| formula | symmetry | method | superconducting gap [meV] | London penetration depth [nm] | coherence length [nm] | Sommerfeld coefficient with phonon enhancement [mJ/(K² mol of formula units)] | states of both spins at Fermi level [per eV per atom] | plasma energy [eV] |
|---|---|---|---|---|---|---|---|---|
| Y2Au3GaAl4 | P-4m2 | PBEsol + spin-orbit coupling | 0.045 | 50 | 2200 | 13 | 0.37 | 4.7 |
| Hf₃C₂N | Immm, no. 71 | r2SCAN | 0.035 | 39 | 4200 | 3.4 | 0.18 | 5.8 |